{"compound": "ScIn3GaN5", "space_group": "R3m, #160", "method": "PET-MAD-S 1.6 (machine-learned potential)", "minimum optical phonon frequency ω_min at the Γ point (imaginary modes negative) [1/cm]": 54.46}
{"compound": "NiPt2Cu2Ga", "space_group": "P2/m, #10", "method": "HSEsol", "theoretical Eg [eV]": 0.00}
{"compound": "Cd4SSeTe2", "space_group": "P-42m, #111", "method": "LDA", "volume [Å³ per atom]": 29.6}
{"compound": "Mo2SSe2Te", "space_group": "R3m", "system": "+2.4% biaxial strain in the (0001) plane, other dimensions held", "method": "PBEsol", "remark": "doubtful: the gap is so narrow that the bands may be crossed or inverted", "theoretical Eg [eV]": 0.10}